DFT results

| crystal | symmetry | system | functional | remark | ΔE_sub [eV] |
|---|---|---|---|---|---|
| tetragonal AgLa4Mg3 | #123 | Hg incorporated on the Ag sublattice (Hg_Ag), on 1 of 4 sublattice sites | GGA-PBEsol | - | -0.61 |
| Ti5Mo3N4 | Pmm2 | Bi substituting for Mo (site 1 of 3), 1 in 6 | HSE06 | - | 4.02 |
| hexagonal Al5Mo | #182 | Ge incorporated on the Al sublattice (Ge_Al) (site 2 of 3), on 1 of 30 sublattice sites | HSE06 | doubtful: it includes the strain energy of another functional's geometry | 0.56 |
| tetragonal ZrYN2 | #123 | In incorporated on the Y sublattice (In_Y), on 1 of 8 sublattice sites | LDA | doubtful: it includes the strain energy of another functional's geometry | 4.85 |
| rhombohedral Ti2WZr2C5 | #160 | Al incorporated on the Zr sublattice (Al_Zr) (site 1 of 2), on 1 of 8 sublattice sites | GGA-PBEsol | - | 3.13 |
| tetragonal Sn7MgO8 | #107 | Al incorporated on the Sn sublattice (Al_Sn) (site 4 of 7), on 1 of 14 sublattice sites | r²SCAN+D3(BJ) | doubtful | -1.28 |
| tetragonal NiSrGe3 | #107 | Co incorporated on the Ni sublattice (Co_Ni), on 1 of 5 sublattice sites | r²SCAN | - | 0.52 |
| monoclinic NiPdSr2As4 | #6 | Cd incorporated on the Pd sublattice (Cd_Pd), on 1 of 4 sublattice sites | SevenNet-0 (machine-learned potential) | - | 1.12 |